First-principles data

With DFT (r2SCAN), we obtain for Fe₂CoB₂(101) surface (P4/mbm) (t_film = 6.3 Å) a N(E) within ~0.2 eV of E_F of 0.591 states/eV per atom, a near-E_F spin polarization of -47.34 % and a maximum site-projected spin moment of 2.860 μ_B.

With GAM, we obtain for VW₂Ge₃Si₃(110) surface (I4mm) (t_film = 6.8 Å) a N(E) within ~0.2 eV of E_F of 0.830 states/eV per atom.

Calculations on a (0001) film of Pt2Cu (about 13 Å thick, with Pd for the outermost Pt) with MS0 (remark: doubtful) yield a N(E) within ~0.2 eV of E_F of 0.920 states/eV per atom.

Calculations on a (001) film of Al₅Se₈ (thickness ≈ 10 Å, Te substituted for the outermost Se) with DFT (r2SCAN) (remark: doubtful) yield a N(E) within ~0.2 eV of E_F of 0.230 states/eV per atom.

With HSE12, we obtain for the (010) surface of Cr4Ni (Fmmm) (3.9 Å film) a N(E) within ~0.2 eV of E_F of 0.466 states/eV per atom.

Calculations on Co₄Ni(001) surface (Immm) (t_film = 6.1 Å) with DFT (r2SCAN) yield a N(E) within ~0.2 eV of E_F of 0.899 states/eV per atom, a near-E_F spin polarization of -70.48 % and a maximum site-projected spin moment of 1.968 μ_B.

Calculations on Rh₂Si(001) surface (Pnma) (t_film = 11.1 Å) with DFT (PBEsol) yield a N(E) within ~0.2 eV of E_F of 0.778 states/eV per atom.

With hybrid DFT (HSE06), we obtain for Sr₂CuO₂ClBr(100) surface (I4mm) (t_film = 3.9 Å) a N(E) within ~0.2 eV of E_F of 0.125 states/eV per atom.

With r2SCAN+SOC, we obtain for Heusler ScPd₂Sn(110) surface (Fm-3m) (t_film = 11.5 Å) a N(E) within ~0.2 eV of E_F of 0.444 states/eV per atom.

Calculations on RhCuSe₄(100) surface (P2/m) (t_film = 19.2 Å) with hybrid DFT (HSE06) yield a N(E) within ~0.2 eV of E_F of 0.339 states/eV per atom.

With AM05, we obtain for a (10-10) film of Sc₂FeCo₃ (approximately 8 Å thick, indexed in the ordered unit cell, with Nb on the outermost Sc sites) a N(E) within ~0.2 eV of E_F of 1.524 states/eV per atom, a near-E_F spin polarization of -23.31 % and a maximum site-projected spin moment of 1.551 μ_B.

Calculations on Sc₅Ag₄Zn(110) surface (P4/mmm) (t_film = 9.5 Å) with r2SCAN+D3(BJ) yield a N(E) within ~0.2 eV of E_F of 0.968 states/eV per atom.

Calculations on the (10-10) surface of MoIr3 (P63/mmc) (14.2 Å film) with hybrid DFT (HSE06) yield a N(E) within ~0.2 eV of E_F of 0.546 states/eV per atom.

With DFT (r2SCAN), we obtain for Y₄CS₃(100) surface (I4/mmm) (t_film = 10.8 Å) a N(E) within ~0.2 eV of E_F of 0.291 states/eV per atom.

With DFT (PBEsol), we obtain for the (100) surface of BaIrRhP2 (I-4m2) (5.9 Å film) a N(E) within ~0.2 eV of E_F of 0.550 states/eV per atom.

Calculations on WAu(110) surface (Pm-3m) (t_film = 13.6 Å) with DFT (r2SCAN) yield a N(E) within ~0.2 eV of E_F of 0.982 states/eV per atom.

With r2SCAN-L, we obtain for FePt₄ (I4/m) a N(E) within ~0.2 eV of E_F of 1.215 states/eV per atom, a near-E_F spin polarization of -25.13 % and a maximum site-projected spin moment of 3.208 μ_B.

Calculations on ScAgSn(11-20) surface (P-6m2) (t_film = 11.7 Å) with hybrid DFT (HSE06) yield a N(E) within ~0.2 eV of E_F of 0.468 states/eV per atom.

Calculations on the (10-10) surface of LaIr2PdAl4 (R-3m) (3.7 Å film) with HISS (remark: doubtful) yield a N(E) within ~0.2 eV of E_F of 0.426 states/eV per atom.

Calculations on a (100) film of TiPt₃ (roughly 8 angstroms thick) with DFT (PBEsol) yield a N(E) within ~0.2 eV of E_F of 0.866 states/eV per atom.

Calculations on LaTi₂Rh₂(100) surface (I4/mmm) (t_film = 6.4 Å) with DFT (r2SCAN) yield a N(E) within ~0.2 eV of E_F of 1.328 states/eV per atom.

Calculations on tetragonal Heusler Rh₂CoSb(100) surface (t_film = 7.9 Å) with DFT (r2SCAN) yield a N(E) within ~0.2 eV of E_F of 0.566 states/eV per atom, a near-E_F spin polarization of -4.27 % and a maximum site-projected spin moment of 2.119 μ_B.

With hybrid DFT (HSE06), we obtain for Au₂Zn₂Al (Cmc2₁) a N(E) within ~0.2 eV of E_F of 0.178 states/eV per atom.

With optB88-vdW, we obtain for Ti₄RhAg(110) surface (P4/mmm) (t_film = 4.2 Å) a N(E) within ~0.2 eV of E_F of 1.651 states/eV per atom.